1. NaCl: DFT-PBEsol isotropic shear modulus μ (Hill approximation) 15.26 GPa, Young's modulus E in the Hill approximation 38.29 GPa, C11 55.26 GPa, C12 11.34 GPa, C44 11.92 GPa; vs measured: shear modulus = 14.7 GPa, Young's modulus = 39.96 GPa, C11 = 48.7 GPa (cubic, single crystal, 298 K), C12 = 12.9 GPa (rock salt, single crystal, bending and torsion), C44 = 12.7 GPa (NaCl structure, 298 K, adiabatic)